Calculated properties

## ⅔ F + ⅓ Cl on the Si face of 3C-SiC(111) at +1.7% strain
PBEsol results
remark: counted from the hydrogen-terminated face
additional surface stress: -0.385 N/m

## GaInAs2 structure under an imposed strain of +2%
golden rule with model ε(q) on k·p from HSE with spin-orbit coupling, exact exchange interpolated by composition results
log10 of the direct hole Auger coefficient Cp: -27.65 cm⁶/s

## TiCo2Ni (#123), (111) face
RPBE results
energy of hydrogen adsorption with the revised Perdew–Burke–Ernzerhof (RPBE) functional: -0.68 eV
energy of nitrogen adsorption with the revised Perdew–Burke–Ernzerhof (RPBE) functional: -0.84 eV
hydrogen adsorption energy minus nitrogen adsorption energy calculated with the RPBE functional: 0.15 eV

## ZnBeS2 (P3m1)
r2SCAN results
ρ: 3.38 g/cc
energy relative to competing phases: 54 meV atom⁻¹
cohesive energy Ec: 3.84 eV/atom

## WMo7N12 (#5)
r2SCAN results
formation energy per atom: -0.5 eV/atom

## PtZrS4 (#164)
r²SCAN+rVV10 results
formation energy per atom: -1.1 eV/atom

## HeV10Si4 (#97), no spin
r2SCAN results
ρ: 5.16 g/cc
cohesive energy Ec: 4.44 eV/atom
total DOS at the Fermi energy: 0.738 per eV per atom

## P-doped MoS2 (10^18 cm⁻³) grown at 635 °C with an anion share of 0.65
VASP (PBEsol with hybrid band edges) results
remark: an upper limit
log10 of the compensating charge density in cm⁻³: 12

## Ni12Ge3Si3C (#6), no spin
r2SCAN results
formation energy per atom: -0.2 eV/atom

## Ba3Ir4Sb4 (I-43m)
PBEsol results
formation energy per atom: -0.5 eV/atom

## LiPbOBr (#129)
HSE06+D3 results
calculated smallest direct band-gap energy Eg,dir: 2.89 eV
ρ: 6.25 g/cc
energy relative to competing phases: 124 meV atom⁻¹

## HfBeBi (#129), (001) face
r²SCAN+rVV10 results
vacuum work function: 4.2 eV

## AcSBr (R-3m), (0001) surface
r²SCAN+rVV10 results
γ_surf: 0.1 J m-2

## pyrochlore indium germanate
HSE06 results
calculated band gap Eg: 3.2 eV
lab value: In2Ge2O7 (C2/m): band gap 4.43 eV

## ScIr (B2) with the Ir-richness parameter set to 0.9
VASP (PBEsol) results
{100} facet exposure percentage: 13.1 %
surface share of the most exposed facets: 59.2 %
average WF: 3.45 eV

## Pt2In2Sn (#194)
r2SCAN results
average volume per atom: 21 Å^3/atom